DFT results

At the PBEsol level, PdIrBaO6 (No. 149) (-2.4% biaxial strain in the (0001) plane) shows a spin polarisation in the vicinity of the Fermi level of 12.82 %, a largest atomic spin magnetic moment of 1.060 Bohr magnetons, a strain energy Es of 9.716 meV/atom and a mean in-plane stress σ∥ (positive = tensile) of -4.579 GPa. According to BEEF-vdW, GaInMo2O6 (No. 6) (remark: doubtful) has a spin polarisation in the vicinity of the Fermi level of 83.86 %. At the AM05 level, Ir7Fe (No. 225) (at 20 GPa) (remark: not the ground state) shows a spin polarisation in the vicinity of the Fermi level of 5.80 % and a largest atomic spin magnetic moment of 0.847 Bohr magnetons. According to PBEsol, CrInO2 (No. 166) (+1.5% biaxial strain in the (11-20) plane) (remark: doubtful) has a spin polarisation in the vicinity of the Fermi level of 70.90 %. According to rVV10, MoNbSeTe3 (No. 156) (-3% biaxial strain in the (0001) plane) has a spin polarisation in the vicinity of the Fermi level of -2.17 %, a largest atomic spin magnetic moment of 0.250 Bohr magnetons, a strain energy Es of 20.66 meV/atom and a mean in-plane stress σ∥ (positive = tensile) of -4.475 GPa. At the PBEsol level, CeAu2Mg (Fm-3m) shows a spin polarisation in the vicinity of the Fermi level of 51.72 % and a largest atomic spin magnetic moment of 0.438 Bohr magnetons. According to r²SCAN, K2TaRuO6 (Fm-3m) has a spin polarisation in the vicinity of the Fermi level of 51.80 % and a largest atomic spin magnetic moment of 1.623 Bohr magnetons. According to vdW-DF2, Ru2Co3Ag (P4/mmm) has a spin polarisation in the vicinity of the Fermi level of -17.18 % and a largest atomic spin magnetic moment of 1.305 Bohr magnetons.